Calculated properties

Mn3CoSb5 (manganese cobalt antimonide) (P63/mmc, no. 194) by r2SCAN+rVV10 => enthalpy of formation -0.15 eV per atom
LaNbSe4 (lanthanum niobium selenide) (C2/c, no. 15) by r2SCAN+rVV10 => enthalpy of formation -1.38 eV per atom
intermetallic Ti2NbAl2 (R-3m, no. 166) by r²SCAN => enthalpy of formation -0.20 eV per atom
SrIr2O5 (strontium iridium oxide) (P4bm, no. 100) by r²SCAN => enthalpy of formation -1.30 eV per atom
KCaCl3F18 (P3) by r²SCAN => enthalpy of formation -1.28 eV per atom
FeNi2SbO6 (R3, no. 146) by r2SCAN+U => enthalpy of formation -1.51 eV per atom
Lu5Cu3O12 (P1) by r2SCAN+U => enthalpy of formation -2.66 eV per atom
TiNb2S4 (Pmma) by r2SCAN+rVV10 => enthalpy of formation -1.47 eV per atom